Simulation summary

Calculations on monoclinic Na2TiO3 [C2/c] with DFT-r2SCAN yield a density of 3.61 g/cm³, an energy above competing phases of -15 meV/atom and a cohesive energy of 5.22 eV/atom. Experiment gives Na2TiO3 (phase not stated) a density of 3.19 g/cm³.

Calculations on orthorhombic Ca2InN [Cmcm] with DFT-r2SCAN yield a density of 3.95 g/cm³, an energy above competing phases of -14 meV/atom, a cohesive energy of 3.68 eV/atom and a states at Fermi level of 0.28 per eV per atom. Measurements on Ca2InN (orthorhombic) find a density of 3.915 g/cm³ (single crystal, 160 K, X-ray density from lattice parameters).